Computed values

formula	space group	theory	incompressibility [GPa]
rhombohedral ordered Hg0.2Cd0.8Te	R3m, No. 160	r2SCAN+rVV10	41
Sr2Pd2Sn	C2/c	r2SCAN+rVV10	59
triclinic Pd15ReSe32	P-1, No. 2	r2SCAN	55
monoclinic GaAlO3	C2/m, No. 12	r2SCAN	193